Computed values

compound, space group, case, functional, remark, result
Ca2Pd2TeSeO12, "C2, No. 5", -, DFT-PBEsol, doubtful, hole mass (harmonic mean over directions) 6.089 m_e
V3WMo4, "P4/mmm, No. 123", "neutral vanadium vacancy defect (Va_V) (site 2 of 3), 32-atom cell", HSE03, -, density of states within about 0.4 eV of the Fermi level 0.635 states/eV per atom
Pt5Ni3Cu8, "C2/m, No. 12", "Au at the Pt position (Au_Pt) (site 1 of 3), 1 in 15", r2SCAN+SOC, doubtful: it includes the strain energy of another functional's geometry, substitution energy 0.5 eV
Pd2SnSe3, "P-3, No. 147", "neutral interstitial Pd (Pd_i), 36-atom cell, from the pure elements", PET-OMAD-S (machine-learned potential), -, formation energy -0.4 eV
Co4Ga3Sn, R-3m, "Sb substituting for Sn, 1 in 4", DFT-r2SCAN, -, density of states within about 0.4 eV of the Fermi level 0.392 states/eV per atom; spin polarisation near the Fermi level 12.28 %; largest spin moment on one atom 0.821 μB
MgCdHgS3, "Imm2, No. 44", "(010) slab, 8.2 Å film", DFT-PBEsol, -, surface energy 0.4 J/m2
Ru3Co4Cu, Cm, -, DFT-r2SCAN, -, calculated band gap 0.0 eV
Sc5PtNi4, "P4/mmm, No. 123", -, MACE-MPA-0 (machine-learned potential), -, shear modulus (Hill average) 44.54 GPa; Young's modulus (Hill average) 118.1 GPa; elastic constant C11 174.3 GPa; elastic constant C12 78.89 GPa; elastic constant C13 82.21 GPa; elastic constant C33 179.2 GPa